DFT results

According to r2SCAN+rVV10, RuCpEt(CO)2 adsorbed on amorphous Al2O3 with 7.2 OH per nm² (coverage 0.90 per nm², intact) (remark: one small patch, and a learned potential made the glass; the surface is metastable, as it has a lower form) has a substrate deformation energy E_def,sub of 0.26 eV, a ΔE_def of the adsorbate of 0.09 eV, an interaction energy of the deformed adsorbate and surface of -1.34 eV and a nonlocal correlation contribution to the adsorption energy (dispersion) of -0.55 eV. At the r2SCAN+rVV10 level, CH4 adsorbed on bare β-Si3N4(0001) (coverage 0.67 per nm², intact) (remark: the surface is metastable, as it has a lower form; at best metastable, as a reacted form is lower in r2SCAN+rVV10) shows a substrate deformation energy E_def,sub of 0.14 eV, a ΔE_def of the adsorbate of 0.16 eV, an interaction energy of the deformed adsorbate and surface of -0.70 eV, a nonlocal correlation contribution to the adsorption energy (dispersion) of -0.15 eV, a change in vibrational zero-point energy (ZPE) due to adsorption of 0.05 eV and a maximum adsorbate vibrational wavenumber (harmonic approximation) of 3180 1/cm. According to r2SCAN+rVV10, benzotriazole adsorbed on α-cristobalite SiO2(101) with 2.4 OSiMe3 and 2.4 OH per nm² (coverage 0.61 per nm², intact) (remark: distant slab atoms move, so it may depend on the cell's size; one of several forms of this termination) has a substrate deformation energy E_def,sub of 0.27 eV, a ΔE_def of the adsorbate of 0.02 eV, an interaction energy of the deformed adsorbate and surface of -1.33 eV and a nonlocal correlation contribution to the adsorption energy (dispersion) of -0.47 eV. According to r2SCAN+rVV10, O₂ on the unhydroxylated, clean rutile TiO₂(110) slab (coverage 0.87 per nm², intact) has a substrate deformation energy E_def,sub of 0.01 eV, a ΔE_def of the adsorbate of 0.00 eV, an interaction energy of the deformed adsorbate and surface of -0.29 eV, a nonlocal correlation contribution to the adsorption energy (dispersion) of -0.13 eV, a change in vibrational zero-point energy (ZPE) due to adsorption of 0.02 eV and a maximum adsorbate vibrational wavenumber (harmonic approximation) of 1615 1/cm. According to r2SCAN+rVV10, adsorbed NH₃ on bare Rh(111) (coverage 1.01 per nm², intact) has a substrate deformation energy E_def,sub of 0.06 eV, a ΔE_def of the adsorbate of 0.01 eV, an interaction energy of the deformed adsorbate and surface of -1.33 eV, a nonlocal correlation contribution to the adsorption energy (dispersion) of -0.19 eV, a change in vibrational zero-point energy (ZPE) due to adsorption of 0.11 eV and a maximum adsorbate vibrational wavenumber (harmonic approximation) of 3540 1/cm. At the r2SCAN+rVV10 level, XeF₂ on TiN(111) capped by 1 ML O in the N lattice sites of the next layer (coverage 1.08 per nm², intact) (remark: an idealized termination; at best metastable, as a reacted form is lower in r2SCAN+rVV10) shows a substrate deformation energy E_def,sub of 0.01 eV, a ΔE_def of the adsorbate of 0.00 eV, an interaction energy of the deformed adsorbate and surface of -0.32 eV, a nonlocal correlation contribution to the adsorption energy (dispersion) of -0.21 eV, a change in vibrational zero-point energy (ZPE) due to adsorption of 0.01 eV and a maximum adsorbate vibrational wavenumber (harmonic approximation) of 539 1/cm. According to r2SCAN+rVV10, Hf(OMe)4 adsorbed on Mo(110), with half a layer of O in threefold hollows (2×1) (coverage 0.89 per nm², intact) has a substrate deformation energy E_def,sub of 0.56 eV, a ΔE_def of the adsorbate of 1.66 eV, an interaction energy of the deformed adsorbate and surface of -5.07 eV and a nonlocal correlation contribution to the adsorption energy (dispersion) of -0.93 eV. At the r2SCAN+rVV10 level, a freestanding MoS₂ monolayer with adsorbed MoF₆ (coverage 0.72 per nm², intact) (remark: the gap nearly closes, so it's sensitive to the cell and method) shows a substrate deformation energy E_def,sub of 0.00 eV, a ΔE_def of the adsorbate of 0.00 eV, an interaction energy of the deformed adsorbate and surface of -0.32 eV and a nonlocal correlation contribution to the adsorption energy (dispersion) of -0.23 eV. According to r2SCAN+rVV10, SiHCl₃ adsorption on Si(100)-2×1 with a single H on each atom of every dimer (coverage 0.85 per nm², intact) has a substrate deformation energy E_def,sub of 0.01 eV, a ΔE_def of the adsorbate of 0.00 eV, an interaction energy of the deformed adsorbate and surface of -0.31 eV, a nonlocal correlation contribution to the adsorption energy (dispersion) of -0.24 eV, a change in vibrational zero-point energy (ZPE) due to adsorption of 0.01 eV and a maximum adsorbate vibrational wavenumber (harmonic approximation) of 2278 1/cm. At the r2SCAN+rVV10 level, AlMe2Cl adsorbed on hydroxylated monoclinic ZrO2(-111), with 2.3 terminal OH, 2.3 bridging OH and 2.3 H2O per nm² (coverage 0.75 per nm², intact) (remark: a bond of the surface opens) shows a substrate deformation energy E_def,sub of 0.96 eV, a ΔE_def of the adsorbate of 0.76 eV, an interaction energy of the deformed adsorbate and surface of -3.99 eV and a nonlocal correlation contribution to the adsorption energy (dispersion) of -0.38 eV. According to r2SCAN+rVV10, Si(nPr)Cl3 adsorbed on bare Co(0001) (coverage 1.19 per nm², intact) (remark: at best metastable, as a reacted form is lower in r2SCAN+rVV10) has a substrate deformation energy E_def,sub of 0.03 eV, a ΔE_def of the adsorbate of 0.03 eV, an interaction energy of the deformed adsorbate and surface of -0.83 eV and a nonlocal correlation contribution to the adsorption energy (dispersion) of -0.60 eV. At the r2SCAN+rVV10 level, DMAC on H-capped Ge(111) (one H per top Ge) (coverage 0.80 per nm², intact) shows a substrate deformation energy E_def,sub of 0.04 eV, a ΔE_def of the adsorbate of 0.08 eV, an interaction energy of the deformed adsorbate and surface of -0.62 eV and a nonlocal correlation contribution to the adsorption energy (dispersion) of -0.25 eV. According to r2SCAN+rVV10, TiCl₄ adsorption on fluorinated bixbyite In₂O₃(111), F coverage 10.1 nm⁻² (coverage 0.56 per nm², intact) (remark: distant slab atoms move, so it may depend on the cell's size; one of several forms of this termination; at best metastable, as a reacted form is lower in r2SCAN+rVV10; a bond of the surface opens) has a substrate deformation energy E_def,sub of 2.31 eV, a ΔE_def of the adsorbate of 2.00 eV, an interaction energy of the deformed adsorbate and surface of -6.26 eV, a nonlocal correlation contribution to the adsorption energy (dispersion) of -0.55 eV, a change in vibrational zero-point energy (ZPE) due to adsorption of 0.04 eV and a maximum adsorbate vibrational wavenumber (harmonic approximation) of 589 1/cm. According to r2SCAN+rVV10, H2O adsorbed on hydroxylated MgO(111), with 13.1 bridging OH per nm² (coverage 1.09 per nm², intact) has a substrate deformation energy E_def,sub of 0.22 eV, a ΔE_def of the adsorbate of 0.04 eV, an interaction energy of the deformed adsorbate and surface of -0.77 eV, a nonlocal correlation contribution to the adsorption energy (dispersion) of -0.09 eV, a change in vibrational zero-point energy (ZPE) due to adsorption of 0.08 eV and a maximum adsorbate vibrational wavenumber (harmonic approximation) of 3862 1/cm. According to r2SCAN+rVV10, atomic F adsorbed on chlorinated monoclinic HfO2(-111), with 2.3 terminal Cl and 6.9 bridging Cl per nm² (coverage 0.76 per nm²) has a substrate deformation energy E_def,sub of 2.68 eV, an interaction energy of the deformed adsorbate and surface of -5.93 eV, a nonlocal correlation contribution to the adsorption energy (dispersion) of -0.12 eV, a change in vibrational zero-point energy (ZPE) due to adsorption of 0.07 eV and a maximum adsorbate vibrational wavenumber (harmonic approximation) of 443 1/cm. According to r2SCAN+rVV10, Hf(OiPr)4 adsorbed on bare Cu(111) (coverage 0.67 per nm², intact) has a substrate deformation energy E_def,sub of 0.12 eV, a ΔE_def of the adsorbate of 0.36 eV, an interaction energy of the deformed adsorbate and surface of -2.46 eV and a nonlocal correlation contribution to the adsorption energy (dispersion) of -1.18 eV.